DFT results

Compound	Symmetry	Case	Functional	Remark	Result
PdNi₂P	-	(010) film, ca. 8 Å thick, in the ordered crystal's own setting, outermost Pd sites occupied by Pt	OFR2	-	DOS within ~0.2 eV of E_F 0.624 states/eV per atom
Sc₅ZrIn₄	P4/mmm	(110) surface, slab thickness = 4.6 Å	DFT-LDA	-	DOS within ~0.2 eV of E_F 1.381 states/eV per atom
Ir₃Rh	-	(111) film, roughly 9 Å in thickness, outermost Rh sites occupied by Zr	HISS	doubtful	DOS within ~0.2 eV of E_F 0.603 states/eV per atom
MgZrSb	-	(001) film, ca. 7 Å thick, in the ordered crystal's own setting, outermost Mg sites occupied by Y	HSE06 hybrid DFT	-	DOS within ~0.2 eV of E_F 0.574 states/eV per atom
MnPd₄Al₅	P4/mmm	(110) surface, slab thickness = 6.4 Å	HSE06 hybrid DFT	-	DOS within ~0.2 eV of E_F 0.347 states/eV per atom; spin polarisation of the electronic states near the Fermi level -2.94 %; largest local spin magnetic moment μ_spin 4.249 Bohr magnetons
La3Zn2Al	P4/mmm	(110) surface, 10.4 Å film	BEEF-vdW	-	DOS within ~0.2 eV of E_F 0.986 states/eV per atom
Ta₄Nb₂C₅	C2/m	(110) surface, slab thickness = 4.5 Å	r2SCAN+SOC	-	DOS within ~0.2 eV of E_F 0.659 states/eV per atom
YbPdZn	-	(001) film, approximately 8 Å thick	LDA+SOC	-	DOS within ~0.2 eV of E_F 0.473 states/eV per atom
Fe₂PtPdNi₂	P4/mmm	(110) surface, slab thickness = 11.1 Å	HISS	-	DOS within ~0.2 eV of E_F 0.222 states/eV per atom
RuIrCuAl	P4mm	(110) surface, 8.1 Å film	DFT (PBEsol)	-	DOS within ~0.2 eV of E_F 0.829 states/eV per atom
TiSiSb	P4/nmm	(100) surface, slab thickness = 7.2 Å	SOGGA	-	DOS within ~0.2 eV of E_F 0.720 states/eV per atom
BaCaZn	P4/mmm	(110) surface, slab thickness = 5.5 Å	HSE06 hybrid DFT	doubtful	DOS within ~0.2 eV of E_F 0.872 states/eV per atom
In₃Se₂S₂	C2/m	(001) surface, slab thickness = 6.6 Å	HSE06 hybrid DFT	-	DOS within ~0.2 eV of E_F 0.211 states/eV per atom
In2GaTe2Se	I4mm	(100) surface, 4.2 Å film	HISS	-	DOS within ~0.2 eV of E_F 0.387 states/eV per atom
CsCl-type YbIr	-	(110) surface, slab thickness = 6.9 Å	DFT (PBEsol)	doubtful	DOS within ~0.2 eV of E_F 4.205 states/eV per atom
CaIr₂SiGe	P4/nmm	(100) surface, slab thickness = 4.1 Å	HSE06 hybrid DFT	-	DOS within ~0.2 eV of E_F 0.350 states/eV per atom
Nb₅CrMn₄	P4/mmm	(110) surface, slab thickness = 6.4 Å	DFT (PBEsol)	-	DOS within ~0.2 eV of E_F 1.024 states/eV per atom; spin polarisation of the electronic states near the Fermi level -37.51 %; largest local spin magnetic moment μ_spin 1.737 Bohr magnetons
VS	P-6m2	(11-20) surface, slab thickness = 6.2 Å	r2SCAN meta-GGA	doubtful	DOS within ~0.2 eV of E_F 0.395 states/eV per atom; spin polarisation of the electronic states near the Fermi level 5.18 %; largest local spin magnetic moment μ_spin 2.013 Bohr magnetons
ZrRhCuIn	F-43m	(110) surface, slab thickness = 11.3 Å	DFT (PBEsol)	-	DOS within ~0.2 eV of E_F 0.677 states/eV per atom
IrCo₃	P-6m2	(11-20) surface, slab thickness = 3.9 Å	DFT (PBEsol)	-	DOS within ~0.2 eV of E_F 1.379 states/eV per atom; spin polarisation of the electronic states near the Fermi level -44.52 %; largest local spin magnetic moment μ_spin 1.957 Bohr magnetons
AuCu₂Sn₄	R-3m	(0001) surface, slab thickness = 8.9 Å	r2SCAN meta-GGA	-	DOS within ~0.2 eV of E_F 0.405 states/eV per atom
PtNiAgAl₃	P3m1	(11-20) surface, slab thickness = 8.6 Å	HSE06 hybrid DFT	-	DOS within ~0.2 eV of E_F 0.309 states/eV per atom
HfNb₃CN₂	Imm2	(010) surface, slab thickness = 11.1 Å	HSE06 hybrid DFT	-	DOS within ~0.2 eV of E_F 0.350 states/eV per atom
TiTa₂Si₂	P4/mbm	(100) surface, slab thickness = 6.6 Å	optB88-vdW	-	DOS within ~0.2 eV of E_F 1.082 states/eV per atom